{"compound": "GaIn5P4Sb2", "space_group": "No. 8", "method": "GGA-PBEsol", "energy of mixing from Ga3P2Sb and In3P2Sb in the Cm structure [meV/atom]": 6.096}